crystal	system	theory	remark	mean initial-state Ga 2p binding energy shift of 2 atoms at 1.9 Å from the defect centre, relative to the pristine crystal [eV]	initial-state Ga 2p BE shift vs. pristine bulk (one atom, 2.5 Å from defect center) [eV]	initial-state Ga 2p BE shift vs. pristine bulk (one atom, 2.9 Å from defect center) [eV]	initial-state Ga 2p BE shift vs. pristine bulk (one atom, 3.1 Å from defect center) [eV]	initial-state Ga 2p core-level binding-energy shift relative to the perfect crystal (single atom 3.5 Å from the defect center, lower value of the 2 inequivalent sites at that distance) [eV]	average initial-state Ga 2p core-level shift (CLS, binding-energy scale) from pristine bulk for 2 atoms in the shell 3.5 Å from the defect center, higher in value of the shell's 2 environments [eV]
wurtzite GaN	As–Be complex (As_N–Be_i), charge +2	r2SCAN	such values missed their lab check, which had only other elements	1.16	1.49	1.03	0.80	0.70	1.23